r2SCAN with HSE06 band edges predicts that a vacancy on the In sublattice in Cu1 In1 O8 W2 (C2/c, #15) (defect formation energy minimized over growth conditions) (remark: further charges may be stable) has a formation energy E_f of the defect with charge -3 for a Fermi level at the top of the valence band of 2.57 eV.